Ge, substitutional niobium, charge-state-specific ground-state geometry
functional: DD-r2SCAN
trace of the relaxation volume tensor for q = -1, EF at the VBM: 10.7 Å3
relaxation volume (charge state -1, electron reservoir at the CBM): 2.9 Å3
dE_f/dε_∥ ((001) biaxial strain, tension positive, charge state -1, EF = E_VBM): -64 meV/%
linear coefficient of E_f(ε) for uniaxial stress in the [110] direction, ε > 0 in tension, charge state -1, εF at the VBM: -31 meV/%

wurtzite AlN [P63mc], S on N's site next to a vacancy of Al, in its lowest form at each charge
functional: hybrid DFT (HSE06)
remark: not checked against measurements
(2-/-) double acceptor level above the valence band: 2.49 eV
∂(ε(-1/-2) − E_VBM)/∂P: 5 meV/GPa
shift per unit pressure of the (-1/-2) trap depth measured from the conduction band edge, EC − ET: 38 meV/GPa

gas-phase ion-pair formation e⁻ + SiCl3(NEt2) → SiCl2(NEt2)⁺ + Cl⁻ + e⁻
functional: CCSD(T)//ωB97X-D3(BJ)
remark: not checked against measurements
thermochemical onset at 0 K: 7.70 eV

hexagonal Pd2Si [P-62m], freestanding 1.25 nm (0001) film, atomic layers: 7, termination: Pd/Si on both faces, cut 1.75 Å above the next Pd/Si layer, temperature: 300 K, transport direction: [11-20]
functional: PBEsol on rescaled r2SCAN geometries
remark: not checked against measurements
G_ball/W (ΔEF = -0.2 eV): 4.77 G₀/nm
G_ball/W (ΔEF = -0.1 eV): 4.14 G₀/nm
G_ball/W (ΔEF = +0.1 eV): 4.49 G₀/nm
G_ball/W (ΔEF = +0.2 eV): 5.08 G₀/nm

Si-rich a-SiN:H with 13 at.% H (Si52N56H16 model), reaction Si-Si + NH3 → Si-NH2 + H-Si of one molecule with one Si-Si bond, at one 2.37 Å bond picked as typical, with the attacked Si bonded to 2 N and 2 Si, and the leaving Si to 1 H, 2 N and 1 Si at angles of 100°, 114° and 119° to the bond
functional: rev-vdW-DF2 on r2SCAN+rVV10 geometries
remark: barely checked against measurements; the glass is a bond-switching model; other bonds change too; probably about 0.2 eV too low, to judge by coupled cluster on molecules; the highest of 2 saddles; a higher saddle may lie on the way
ΔE‡ (relative to the separated gas molecule and glass): 2.84 eV
Ea (from the molecule's lowest state next to the bond): 3.40 eV

gaseous CrCp(CO)(NO), name: carbonyl(cyclopentadienyl)(nitrosyl)chromium
functional: binary-encounter-Bethe (BEB) theory on Hartree-Fock orbitals with an ωB97M-V threshold
remark: not checked against measurements; its ionization threshold is unsure; spin-contaminated
σ_max (total electron-impact ionization): 18.5 Å²
electron energy at the ionization cross section maximum: 86 eV

perfect crystal of fluorite CoSi2, pure uniaxial strain normal to (111) at 0 K, in the smallest cell, which cannot slip
functional: DFT (r2SCAN)
remark: not checked against measurements; a magnetic state lies lower at the highest stress
ideal tensile strength (maximum normal stress): 39.7 GPa

monoclinic ZrO2 [P21/c], Cl on O's site next to a vacancy of Zr, charge -1, on the O site with 3 Zr at 2.05 to 2.16 Å, atom: O with 1 Cl at 1.67 Å and 2 Zr at 2.17 to 2.36 Å, 1.7 Å from the defect
functional: r2SCAN ΔSCF
remark: such values missed their lab check
oxygen 1s core-electron binding energy minus its value at the same site in the defect-free lattice: 2.06 eV
O 1s BE shift referenced to the mean over O sites in the pristine host: 1.83 eV
initial-state contribution to the O 1s core-level shift relative to the same site in the perfect crystal: 2.00 eV
final-state relaxation contribution to the O 1s BE shift from the perfect-lattice value at the same site: 0.06 eV